DFT results

At the r2SCAN level, Ga2O3 (Ia-3) (element: O) shows a mean screening shift of the O 1s core level of 1.72 eV.